Computed values

Crystal, Symmetry, Case, Method, Remark, Result
BaLa2MnS5, I4/mcm, "neutral S vacancy, site 4c at 0 0 0, S-rich", DFT-r2SCAN, -, E_f (unrelaxed) 4.28 eV
lithium fluoride, -, "neutral missing F atom (v_F), rock-salt, q = 0, unpaired electrons: 1", DFT-r2SCAN, not checked against measurements, formation energy with respect to 1/2 F2 in the gas phase 7.50 eV
CaIrIn4, Pmma, "(211) surface, ending in IrIn over Ca", DFT-r2SCAN, -, outward displacement of the outermost Ir atoms relative to the slab centre -0.37 angstrom; outward displacement of the outermost In atoms relative to the slab centre -0.23 angstrom
Li2Mg2(SO4)3, Pbcn, Cu replacing Mg (Cu_Mg), r²SCAN with HSE06 band edges, -, (0/1+) CTL above the VBM 0.93 eV; (0/1+) CTL below the CBM 6.84 eV; (1-/0) CTL above the VBM 3.89 eV; (1-/0) CTL below the CBM 3.88 eV; (3-/2-) CTL above the VBM 6.52 eV; (3-/2-) CTL below the CBM 1.25 eV
CaF2, Fm-3m, La on Ca's site next to Y on Ca's site, PBE0, the host may rearrange around La_Ca–Y_Ca(-1); the host may rearrange around Y_Ca(-1), "pair binding energy (La_Ca× + Y_Ca′ ⇌ (La_Ca-Y_Ca)′, isolated defects minus complex) 1.22 eV"
Ac3Si2S8I, C2/c, S antisite on the Si site (S_Si), r²SCAN+rVV10 with HSE06 band edges, further charges may be stable, emission linewidth at 300 K for electron capture by the -1 charge state 0.51 eV
BiRuSe, P21/c, N replacing Se (N_Se), r²SCAN with HSE06 band edges, -, (0/1+) CTL above the VBM 0.58 eV; (0/1+) CTL below the CBM 0.36 eV; (1-/0) CTL above the VBM 0.65 eV; (1-/0) CTL below the CBM 0.29 eV
baddeleyite-type hafnium oxide, -, vacancy–H defect pair (v_Hf–H_i), DFT-HSE06, the host may rearrange around v_Hf–H_i(-5); v_Hf–H_i(-5) may not be converged, (5-/3-) CTL above the VBM 5.36 eV; (5-/3-) CTL below the CBM 0.32 eV